DFT (r2SCAN) run on tetragonal cesium rubidium mercury fluoride CsRbHg2F8 (space group I-4) finished: abs(m_spin) on Hg (SOC) = 0.33 μB, abs(m_spin) on F (SOC) = 0.16 μB
DFT (r2SCAN) run on hexagonal intermetallic Y6MnSn2 (space group P-62m) finished: abs(m_spin) on Y (SOC) = 0.29 μB, abs(m_spin) on Mn (SOC) = 4.01 μB, total spin magnetization with SOC = 0.08 μB per formula unit
DFT (r2SCAN) run on orthorhombic In2CrTeO8 (space group Cmmm) finished: abs(m_spin) on Cr (SOC) = 1.70 μB
DFT (r2SCAN) run on cubic Ba2SrSbO6 (space group Fm-3m) finished: abs(m_spin) on O (SOC) = 0.16 μB, total spin magnetization with SOC = 1.00 μB per formula unit
r²SCAN+rVV10 run on CsAuPaTe3 (space group Cmcm) finished: abs(m_spin) on Pa (SOC) = 0.98 μB
DFT (r2SCAN) run on UBe13 (space group Fm-3c) finished: abs(m_spin) on U (SOC) = 2.07 μB
DFT (r2SCAN) run on tetragonal titanium vanadium platinum nitride Ti2VPtN (space group P4/mmm) finished: abs(m_spin) on V (SOC) = 1.23 μB
r²SCAN+U run on monoclinic Cs2UCl5F (space group Cm) finished: abs(m_spin) on U (SOC) = 1.49 μB, total spin magnetization with SOC = 1.88 μB per formula unit
r²SCAN+rVV10 run on trigonal intermetallic NiPtBi (space group P-3m1) finished: abs(m_spin) on Ni (SOC) = 0.40 μB, total spin magnetization with SOC = 0.37 μB per formula unit
r²SCAN+rVV10 run on monoclinic calcium plutonium telluride Ca5PuTe6 (space group C2/m) finished: abs(m_spin) on Pu (SOC) = 5.21 μB, total spin magnetization with SOC = 5.66 μB per formula unit
r²SCAN+rVV10 run on ReCl6 (space group R-3) finished: abs(m_spin) on Re (SOC) = 0.63 μB, total spin magnetization with SOC = 0.95 μB per formula unit
DFT (r2SCAN) run on CrMnSb2 (space group P-3m1) finished: abs(m_spin) on Cr (SOC) = 3.40 μB, abs(m_spin) on Mn (SOC) = 3.95 μB, abs(m_spin) on Sb (SOC) = 0.21 μB, total spin magnetization with SOC = 7.07 μB per formula unit